HSE gives 1T-SnSSe a calculated Eg^dir of 2.054 eV.

GGA-PBEsol predicts that rhombohedral C3 Ge2 Pb5 [R3m, no. 160] has an enthalpy of formation of 1.1 eV/atom.

GGA-PBE predicts that hexagonal ordered FeS0.5Te0.5 [P-6m2, no. 187] has a total magnetic moment per atom of 1.1 μB per atom.

PET-OMat-S (machine-learned potential) predicts that monoclinic InGaO3 [C2/m] (+1.6% biaxial strain in the (001) plane, other dimensions held) has a strain energy of 6.153 meV per atom and a direction-averaged in-plane stress σip (positive for tension) of 4.606 GPa.